Simulation summary

A $\mathrm{Mg_{i}}$ center in zinc blende CdS was studied in r2SCAN with HSE06 band edges (remark: a further charge may be stable; a lower state may be missing), where its highest stable charge equals 2 e and its lowest stable charge equals 0.00 e.